DFT results

[HSE06] LiBa₂AgB₂S₆ (#14): calculated bandgap = 3.45 eV
[a fit to the RPA's screening (on r²SCAN's bands)] Sr3SiO (Pnma): screening parameter μ = 1.17 Å⁻¹
[r²SCAN] MnCo₅Ge₂ (#123): density = 8.95 g/cc, E_compound − E_competing phases = 7 meV atom⁻¹, atomization energy per atom = 4.48 eV/atom, N(EF) = 0.34 per eV per atom
[r²SCAN] MgAl3ZrN5 (R3m): density = 4.04 g/cc, E_compound − E_competing phases = 74 meV atom⁻¹, atomization energy per atom = 5.76 eV/atom
[HSE06] KCdAs (#194): calculated minimum direct band gap = 0.55 eV, calculated fundamental gap including spin–orbit effects = 0.44 eV
[r²SCAN] Zn₂GeON₂ (#119), temperature: 300, grain: 20: lattice thermal conductivity κL in the c direction at 300 K from the phonon BTE with the r2SCAN functional = 42.20 W m-1 K-1
[HSE06] BaW₆Br₃Cl₁₁ (#4): calculated bandgap = 4.31 eV
[r²SCAN] TiPt₆Sn (#225): density = 17.68 g/cc, E_compound − E_competing phases = 53 meV atom⁻¹, atomization energy per atom = 5.84 eV/atom, N(EF) = 0.23 per eV per atom